crystal  space group  functional  remark  result
monoclinic GaIn$_{5}$P$_{2}$Sb$_{4}$  No. 8  AM05  doubtful: it includes the strain energy of another functional's geometry  formation energy -0.11 eV/atom
monoclinic AsClMgO$_{4}$Pb  No. 15  mBJ  doubtful  directional harmonic mean hole mass ⟨1/m$_{h}$*⟩⁻¹ 3.284 m_0